Computed values

1. unpassivated diamond (100) 2×1 with symmetric dimers, N atom (in C4H12NSi; bonded to 2 C and Si) of reacted SiMe3(NMe2) (split into C4H12NSi (on C) and CH3 (on C)), coverage 0.99 per nm²: r2SCAN+rVV10 (remark: other products may be lower) nitrogen–carbon bond length 1.46 Å, nitrogen–silicon bond length 1.79 Å, height relative to the topmost heavy atom of the surface before adsorption 2.1 Å
2. pristine (-111) facet of m-ZrO₂, N atom (bonded to 2 C and Zr, and to Zr of the surface; one of 3 alike) of intact adsorbed ZrCp(NMe2)3, coverage 0.75 per nm²: r2SCAN+rVV10 nitrogen–carbon bond length 1.47 Å, nitrogen–zirconium bond length 2.34 Å, distance from adsorbate N to the bonded surface Zr atom 2.43 Å, height relative to the topmost heavy atom of the surface before adsorption 1.3 Å